| Compound | Space group | Method | Result |
|---|---|---|---|
| Hf2ON2 | #1 | r²SCAN | 44 component of the elastic stiffness tensor in Voigt notation 111 GPa; 55 component of the elastic stiffness tensor in Voigt notation 107 GPa; 66 component of the elastic stiffness tensor in Voigt notation 106 GPa; 14 component of the elastic stiffness tensor in Voigt notation -1.6 GPa; 15 component of the elastic stiffness tensor in Voigt notation -0.9 GPa; 16 component of the elastic stiffness tensor in Voigt notation -1.8 GPa |
| Y4NiCr3O12 | P-1 | r2SCAN+U | 45 component of the elastic stiffness tensor in Voigt notation 1.5 GPa; 46 component of the elastic stiffness tensor in Voigt notation -0.6 GPa; 56 component of the elastic stiffness tensor in Voigt notation -1.6 GPa |